Calculated properties

Ta3MoCo2 (space group Fmm2) by vdW-DF-cx (remark: doubtful: it includes the strain energy of another functional's geometry) => formation energy -0.21 eV/atom
monoclinic WMoZnCdO8 (space group #3) by DFT-LDA => formation energy -2.30 eV/atom
tetragonal ZnMgF4 (space group #113) by SevenNet-l3i5 (machine-learned potential) => formation energy -2.96 eV/atom
Sn2SSe2Te (space group Pm) by r2SCAN+rVV10 (remark: doubtful: it includes the strain energy of another functional's geometry) => formation energy -0.39 eV/atom
GaInAl4Se6, sheet by GGA-PBE => formation energy -0.67 eV/atom
cubic InLi3 (space group #225) by SevenNet-l3i5 (machine-learned potential) => formation energy -0.26 eV/atom
trigonal Ga4In3AlAs8 (space group #156) by PET-MAD-S 1.6 (machine-learned potential) => formation energy -0.41 eV/atom
AgLiS (space group Cmcm) by DFT-LDA => formation energy -0.66 eV/atom
hexagonal WSi2 by rev-vdW-DF2 (remark: doubtful: it includes the strain energy of another functional's geometry) => formation energy -0.16 eV/atom; vs experiment: WSi2 (tetragonal, I4/mmm): formation enthalpy = -91.5 kJ/mol
cubic Bi3La (space group #221) by GGA-PBEsol => formation energy -0.62 eV/atom
orthorhombic SnZrHf6O16 (space group #38) by LAK (remark: doubtful: it includes the strain energy of another functional's geometry) => formation energy -3.63 eV/atom
monoclinic Sn2Cu2AgPd3 (space group #6) by WC => formation energy -0.25 eV/atom
6H-ZnS (space group #186) by PBE+D4 (remark: doubtful: it includes the strain energy of another functional's geometry) => formation energy -0.94 eV/atom; vs experiment: ZnS (F-43m): formation enthalpy = -205.98 kJ/mol (298 K, more stable of two crystalline forms)
orthorhombic Ni2Y2Ge (space group #71) by PET-OMat-S (machine-learned potential) => formation energy -0.63 eV/atom
cubic Lu4Se3S (space group #221) by GGA-PBE => formation energy -1.58 eV/atom
orthorhombic Cd2SiO4 (space group #55) by MACE-MPA-0 (machine-learned potential) => formation energy -1.78 eV/atom
monoclinic ZnMnCl4 (space group #12) by r2SCAN+rVV10 (remark: doubtful: it includes the strain energy of another functional's geometry) => formation energy -1.54 eV/atom
cubic AuNb3 (space group #225) by MACE-MPA-0 (machine-learned potential) => formation energy 0.08 eV/atom
hexagonal GeO2 (space group #194) by SevenNet-l3i5 (machine-learned potential) => formation energy -1.50 eV/atom; vs experiment: GeO2 (phase not stated): formation enthalpy = -538 kJ/mol (298 K)
monoclinic Bi4S4I3Cl (space group #6) by PBE+D3(BJ) => formation energy -0.68 eV/atom
tetragonal Fe2SSe (space group #99) by r²SCAN (remark: doubtful: it includes the strain energy of another functional's geometry) => formation energy -0.16 eV/atom
orthorhombic AlLa3O6 (space group #36) by r²SCAN => formation energy -3.70 eV/atom
monoclinic ZnBeSTe (space group #8) by PET-OMat-S (machine-learned potential) => formation energy -0.61 eV/atom
orthorhombic Zn4SeTe3 (space group #38) by GGA-PBEsol => formation energy -0.45 eV/atom